formula; space group; case; theory; remark; result
amorphous indium gallium zinc oxide with an atomic ratio of In:Ga:Zn = 2:1:2; -; "O atom (of a hydroxyl; neighbours Zn at 1.93 Å (which has 4 O), Zn at 2.07 Å (4 O), In at 2.43 Å (5 O); H at 0.979 Å; 0.98 Å from the defect) at interstitial H (charge +1; as a hydroxyl; nearest metals Zn at 2.4 Å, Zn at 2.5 Å, In at 2.8 Å, Ga at 3.0 Å and In at 3.1 Å)"; DFT (r2SCAN); "not checked against measurements; a learned potential made the glass; without the cell's charged background, about 0.2 eV higher per unit of positive charge; with the core hole its sign may differ"; "O 1s XPS binding energy shift (initial-state approximation) referenced to the mean of all O sites in the defect-free film 1.07 eV; initial-state O 1s core-level binding energy shift relative to the same atom in the defect-free structure 1.84 eV"
amorphous indium gallium zinc oxide with an atomic ratio of In:Ga:Zn = 4:2:3; -; "O atom (bonded to 1 In, 1 Ga and 1 Zn; 2.80 Å from the defect) at an O vacancy holding one H (charge +1; as H on metal; the missing O was bonded to 2 In and 2 Ga; nearest metals Ga at 1.8 Å, Ga at 2.1 Å, In at 2.5 Å, In at 2.5 Å and Zn at 3.2 Å)"; HSE06 on r2SCAN geometries; "such values missed their lab check; a learned potential made the glass"; C_Q (e²qQ/h) of ¹⁷O 5.22 MHz
gas-phase dissociation CuMe⁻ → Cu⁻ + CH3; -; -; ωB97M-V//ωB97X-D3(BJ); not checked against measurements; dissociation energy at 0 K 1.67 eV
cyclo[CH(SiI₂)CHCHCHCH]* → cyclo[CH(SiI)CHCHCHCH]* + I* on Ru/Si-terminated CsCl-type RuSi(110); -; -; harmonic transition-state theory on optB88-vdW//rev-vdW-DF2; the same calculation in rev-vdW-DF2 missed its lab check on barriers; "log10 kf(200 °C) in s⁻¹ 9.8; log10 kf(300 °C) in s⁻¹ 10.3; log10 kf(400 °C) in s⁻¹ 10.6; base-10 logarithm of the per-site reverse rate constant in s⁻¹ at 300 °C and unit coverages 7.7"
Mo_5/TiN(111)-Ti (clean surface, Ti-terminated); -; lowest-energy flat-lying configuration; DFT-PBEsol; "includes a change of the slab's own moment; the slab's magnetism may be an artefact"; "shortest Mo-Mo distance in the cluster 2.24 Å; shortest interatomic distance to Ti in the surface 2.48 Å; sum of the Bader charges of the cluster atoms -2.48 e; cluster net spin magnetic moment from Hirshfeld analysis 0.0 μB; metal–support adhesion energy of the whole cluster, with the free cluster held in its adsorbed shape (positive if bound) 16.90 eV"
wurtzite Zn0.67Mg0.33O with Al on 8.33% of the cation sites and compensating vacancies on 4.17% of the cation sites; -; stress-free, one quasi-random Zn26Mg16Al4O48 cell; DFT-PBEsol; not checked against measurements; "lattice constant a 3.236 Å; lattice parameter c 5.106 Å"
bond-breaking attack of water aided by F⁻ on the Si–Si bond of the Si model cluster Si(SiH₃)₂(OH)-SiH₃ in aqueous solution; -; reactants plus 3 explicit H2O, etchant conc. 1 M, direct non-adduct route; PBE0-D3(BJ)/SMD//B3LYP-D4; this method missed its lab check; "Gibbs free energy barrier at 25 °C (largest rise from the reactants or any preceding minimum) 87.5 kJ/mol; log10 of the Eyring rate constant per bond (s⁻¹) at 25 °C and 1 M etchant -2.5"
amorphous SiO₂ with 4.1 OH/nm²; -; "band of the antisymmetric Si-O stretch of O bonded to two Si (the higher in wavenumber of 2 such; one mode per cell) at the reacting site after the step O-H* + O-SiH3* → (O)2SiH2* + H2 (earlier: SiH3(NiPr2) binds at O-H and loses NiPr2 as HNiPr2), cell covering 1.5 square nanometres"; r2SCAN+rVV10; "not checked against measurements; one small patch, and a learned potential made the glass; the product may have lower forms"; absolute IR intensity A per cell (E-field perpendicular to the surface) 150 km/mol
monoclinic HfO₂; P2₁/c; F–H defect pair (F_{O}–Hᵢ), charge -2, at a 4-fold site of O, C1 symmetry, local vibrational mode: the 3rd highest of 3; PBEsol at r2SCAN's lattice; -; ν_harm 915 cm-1
an O vacancy with added 2 H near the interface of nitrided SiO2 on the polar faces of 4H-SiC; -; 0.9 Å into the amorphous SiO2 from interface 1, the Si face, (0001), of 4H-SiC against nitrided SiO2; hybrid DFT (HSE06); "one site in one model; this method missed its lab check"; isotropic C1̄3 hyperfine coupling of the atom with the largest spin density, charge state +1 91.8 MHz
gas-phase reaction Ti(NH2)4 → Ti(NH2)3 + NH2; -; -; a collision-limit estimate on ωB97M(2)//PBE0-D3(BJ); not checked against measurements; "maximum possible log10 k∞ at 200 °C, k∞ in s⁻¹ -21.3; maximum possible log10 k∞ at 300 °C, k∞ in s⁻¹ -14.4; maximum possible log10 k∞ at 400 °C, k∞ in s⁻¹ -9.6"
gaseous SiMe2(NH2)2⁺; -; doublet, cation of: diaminodimethylsilane; ωB97X-D3(BJ); -; "central atom–ligand distance d(Si–C) 1.832 Å; central atom–ligand distance d(Si–N) 1.766 Å; ∠C–Si–C 120 deg; θ_C-Si-N 111 deg; ∠N–Si–N 89 deg"
zinc blende ZnO doped with 4.17% Be on the cation sites; -; cell and ions relaxed to zero stress, single Zn₄₆Be₂O₄₈ SQS cell; DFT-PBEsol; not checked against measurements; energy relative to the wurtzite phase 12.3 meV per formula unit
TiSi₂(001) (Strukturbericht C54, clean surface); -; "surface Ti atom (bonded to 8 Si, and to Br of the adsorbate; 0.1 Å above the adsorbate-free surface's top heavy atom) beside reacted HBr (split into Br (on Ti) and H (on Si and Ti)), θ = 0.64 nm⁻²"; RPBE ΔSCF on r2SCAN+rVV10 geometries; "its lab check passed, but had no case like this; the thin slab distorts; the surface is metastable, as it has a lower form; its calibration, in a metal, may not carry over; other products may be lower"; EB(Ti 2p3/2) (EF = 0, calibrated to one experimental line) 454.19 eV
Ca and Ge co-doped wurtzite GaN (16.7% and 16.7% of cation sites, respectively); -; cell and ions relaxed to zero stress, single Ga₃₂Ca₈Ge₈N₄₈ SQS cell; hybrid DFT (HSE06); not checked against measurements; "low-frequency dielectric constant for E ⊥ c, clamped cell 10.30; εzz (static, z ∥ c) at constant strain 11.38"
dissociation of adsorbed H₂ into 2 H adatoms on Rh(111) at a Cp coverage of 2.5 nm⁻²; -; 1.57 nm² of surface per periodic cell; r2SCAN+rVV10//rev-vdW-DF2; "not checked against measurements; an adsorbed state may be short-lived; the slab's lower magnetic state isn't used"; surface reaction energy ΔE, each adsorbate in its own cell -0.73 eV
SiC (polytype 3C, space group F-43m, dopant Ga, C-site dopant occupancy 6.25%, concentration 3.0×10²¹ cm⁻³); -; periodic dopants in the neutral charge state, lattice vectors of the r2SCAN-relaxed undoped host, spin-orbit effects omitted; DFT (r2SCAN); "not checked against measurements; its carriers are neither clearly free nor bound; the valence band edge is ill-defined"; "computed mean energy of the Ga p level in the gap (above the valence band edge) 0.87 eV; computed bottom of the Ga p level in the gap (above the valence band edge) 0.46 eV; computed top of the Ga p level in the gap (above the valence band edge) 1.29 eV; occupancy of the Ga p level in the band gap 85 %; share on Ga of the Ga p level in the gap 31 %"
bixbyite In₂O₃; Ia3̄; Cu-for-In substitution (Cu_{In}), charge 0, spin 1, on the In site with 6 O at a mean 2.18 Å, about S6 symmetry, nucleus: In with 6 O at 2.18 to 2.19 Å, 5.07 Å from the atom with the most spin, mean of 6 alike; hybrid DFT (HSE06); -; "e²Qq/h of ¹¹⁵In 155 MHz; η_EFG 0.09; net unpaired spin inside the atomic Voronoi polyhedron 0.000 electrons"
amorphous indium gallium zinc oxide with an atomic ratio of In:Ga:Zn = 2:3:1; -; "In atom (neighbours O at 2.08, 2.09, 2.12, 2.14 and 2.24 Å; nearest metal Zn at 3.12 Å; 4.13 Å from the defect) at an O vacancy (charge +1; the missing O was bonded to 1 In and 2 Ga; nearest metals Ga at 1.8 Å, In at 1.9 Å, Ga at 2.8 Å, Ga at 3.2 Å and Ga at 3.6 Å)"; LAK on r2SCAN geometries; "a learned potential made the glass; this form is never the stable one in HSE06"; "s-orbital spin population in the atom's PAW sphere -0.001 electrons; l = 1 projected spin population in the atom's PAW augmentation sphere -0.002 electrons; l = 2 spin population in the atom's PAW augmentation sphere 0.000 electrons"
Cu; Fm3̄m; C-N interstitial pair, 108-site cell, pair separation 4.38 Å, no common host neighbours, C with 6 and N with 6 Cu neighbours; DFT (r2SCAN); -; "excess relaxation volume of the pair over the two separated defects combined -0.2 Å^3; maximum host-atom displacement 0.14 Å; Bader charge on C -0.93 e; d_min(C-Cu) 1.90 Å; Bader charge on N -1.20 e; d_min(N-Cu) 1.91 Å"
cubic AlP; -; Co-for-Al substitution (Co_{Al}), charge state -1, 3 unpaired electrons; DFT (r2SCAN); -; "d(Co–P) for the 4 closest P atoms 2.31 Å; Co–P bond-stretching force constant (4 nearest P neighbours) 5.3 eV/Å²"
the gas-phase dissociation Ti(NMe2)2⁻ → Ti(NMe2) + NMe2⁻; -; -; ωB97M-V//ωB97X-D3(BJ); "not checked against measurements; a ground state's spin is unsure"; dissociation energy at 0 K 3.38 eV
gas-phase reaction Ir(C5Me5)(CO)2 + H2 → IrH(CO)2 + C5Me5H; -; -; CCSD(T)//PBE0-D3(BJ); "not checked against measurements; the saddle lies below the separated products; oxidative addition wasn't searched"; enthalpy of activation at 298 K (one step, relative to separated reactants) 163.3 kJ/mol
amorphous Ga2O3; -; "O atom (bonded to 3 Ga; 3.93 Å from the defect) at an O vacancy (charge +2; the missing O was bonded to 3 Ga; nearest metals Ga at 2.2 Å, Ga at 2.4 Å, Ga at 2.7 Å, Ga at 3.4 Å and Ga at 3.5 Å)"; DFT (r2SCAN); "not checked against measurements; a learned potential made the glass; without the cell's charged background, about 0.2 eV higher per unit of positive charge; with the core hole its sign may differ"; "O 1s XPS binding energy shift (initial-state approximation) referenced to the mean of all O sites in the defect-free film 0.20 eV; initial-state O 1s core-level binding energy shift relative to the same atom in the defect-free structure 0.34 eV"
pre-reaction complex of the gas-phase protolysis TiI₄ + (CH₃)₃CNH₂ → Ti((CH₃)₃CNH)I3 + HI; -; singlet spin state; r2SCAN-D4//ωB97X-D3(BJ); not checked against measurements; 298 K enthalpy referenced to the isolated reactants -40.6 kJ/mol
stack of monoclinic HfO2(001) between TaN(001) electrodes; -; the stack's interface 1; DFT-PBEsol; "one small model of the interface; the same calculation in HSE06 failed its lab check on electron barriers"; ΦB,p at the metal/oxide interface 3.50 eV
rutile GeO2; P42/mnm; N on O's site, neutral, 1 unpaired electron, 1e20 defects/cm³, averaged over directions; r2SCAN + T-matrix and Boltzmann transport; "this method missed its lab check; leaves out scattering by the defect's spin or reorientation"; "LTC at room temperature with a 20 nm boundary MFP 15.0 W/(m K); LTC at room temperature with a 100 nm boundary MFP 27.6 W/(m K); LTC at room temperature with a 1000 nm boundary MFP 42.6 W/(m K)"
amorphous InGaZnO₄ with 6.9 OH groups/nm²; -; "Ga atom (in C2H6Ga; bonded to 2 C, and to 2 O of the surface) of reacted GaMe3 (split into C2H6Ga (on O) and CH3 (on Ga)), θ = 0.86 nm⁻²"; PBEsol ΔSCF on r2SCAN+rVV10 geometries; "not checked against measurements; one small patch, and a learned potential made the glass; the surface is metastable, as it has a lower form; other products may be lower"; chemical shift of the Ga 2p3/2 binding energy referenced to Ga bonded to 3 C in trimethylgallium (TMG) vapor -1.44 eV
Hf on the Zr sublattice at the 180° domain boundary on (100) in polar orthorhombic Hf₀.₅Zr₀.₅O₂ (Pca2_1, No. 29); -; with the tetragonal pattern reversed and the polar layers in register, cations ordered in planes that alternate along c, charge 0, defect at (0.5, 0, 0.5) of the non-polar parent's cell, one defect per 51 Å² of wall, wall moving with oxygen crossing the cation plane; PBEsol on r2SCAN+rVV10 geometries; not checked against measurements; "activation energy of the single wall step that crosses the defect, taken in the easier direction 0.105 eV; Ea for the wall step through the defect, harder direction 0.124 eV; overall barrier to wall passage through the defect, lower-barrier direction 0.133 eV; largest overall uphill energy for the domain wall to get past the defect, harder of the two directions 0.137 eV; domain-wall motion barrier without the defect, for the same wall area 0.116 eV"
bare Ru(0001); -; (ethylcyclopentadienyl)(pyrrolyl)ruthenium adsorbed, 1.01 nm² cell; r2SCAN+rVV10; "crowded by its periodic images; the adsorbed molecule has a nearly broken bond"; "shortest Ru(molecule)–Ru(surface) distance 2.59 Å; minimum interatomic distance between N of the adsorbed molecule and Ru of the substrate surface 2.06 Å; minimum interatomic distance between C of the adsorbed molecule and Ru of the substrate surface 2.23 Å; maximum relative elongation of the molecule's Ru–C bonds on adsorption 99 %; adsorbate net charge from Bader analysis -0.42 e"
Si(111) surface with each topmost Si atom capped by one OH; -; "Hf atom (in Cl3Hf; bonded to 3 Cl, and to 3 O of the surface) of the adsorbed product of the step O-H* + HfCl4 → O-HfCl3* + HCl, θ = 0.87 nm⁻²"; r2SCAN ΔSCF on r2SCAN+rVV10 geometries; "not checked against measurements; an idealized termination; the product may have lower forms; less sure for a transition metal in a compound"; initial-state contribution to the Hf 4f7/2 core-level shift relative to Hf bonded to 4 Cl in gas-phase HfCl₄ -1.42 eV
amorphous In-Ga-Zn oxide (In:Ga:Zn = 3:1:2); -; "O atom (bonded to 3 In and 1 Zn; 3.68 Å from the defect) (the higher in coupling of 2 such) at interstitial H (charge -1; as a hydroxyl; nearest metals Zn at 2.3 Å, In at 2.4 Å, In at 2.7 Å, In at 2.8 Å and In at 3.0 Å)"; HSE06 on r2SCAN geometries; "such values missed their lab check; a learned potential made the glass; metals trap two of the electrons, and in HSE06 such forms are almost never as stable as charge +1; includes a lasting rearrangement of the glass"; C_Q (e²qQ/h) of ¹⁷O 4.19 MHz